Computed values

crystal	space group	theory	formation energy [eV/atom]
KHg2AlTe4	I-42d	DFT (PBE)	-0.45
Ho5CdIO12	P1	DFT (PBE)	-2.59
YZr4Pb3Se	Cmcm	DFT (r2SCAN)	-0.76
CaTa2S4	Pnnm	DFT (r2SCAN)	-1.58
Ti2Co3Si2	R3m	DFT (r2SCAN)	-0.67
K3Sr2Y3Se8	Pm	r2SCAN+rVV10	-2.10
LiTc	P-6m2	DFT (r2SCAN)	0.29
RaNbO3	Pm-3m	DFT (r2SCAN)	-3.01
CsFeZnP2	P2_1/c	r2SCAN+rVV10	-0.49
SrAu2ThO4	C2/m	hybrid DFT (HSE06)	-2.20
Tl2Ge2Se5	C2/c	HSEsol	-0.38
RuReCl6	R3	r2SCAN+rVV10	-0.84
Bi2Sn2Te5	P3m1	r2SCAN+rVV10	-0.27
BiCrIrO6	P312	r2SCAN+U	-1.45
Cs8Co2Se6I3	Cm	r2SCAN+rVV10	-1.17
NaCo4Se4	Cmmm	DFT (r2SCAN)	-0.38
MgCdS2	I-42d	r2SCAN+rVV10	-1.21
RhPd	P-3m1	DFT (r2SCAN)	0.07
Si4HBr	P2/m	r2SCAN+D4	-0.15
Fe8Sb	R-3	DFT (r2SCAN)	0.02
Li2CaH4	Cmmm	DFT (r2SCAN)	-0.47
Co3Al2Si2	Cmmm	DFT (r2SCAN)	-0.44
HfNbB4	P6/mmm	DFT (r2SCAN)	-0.91
Sc6BeZnN2	Fm-3m	DFT (r2SCAN)	-0.99